DFT results

Randomly distributed Cl_C substitutional defects in TiC in Fm-3m, No. 225 (C-site fraction 24%, overall site fraction 12.0/100) was studied in DFT (PBEsol), where its shortest distance from Cl to the nearest Cl equals 2.79 Å, its shortest distance from Cl to the nearest C equals 2.97 Å, its shortest distance from Cl to the nearest Ti equals 2.25 Å, its shortest distance from C to the nearest C equals 3.00 Å, its shortest distance from C to the nearest Ti equals 1.95 Å and its shortest distance from Ti to the nearest Ti equals 2.60 Å.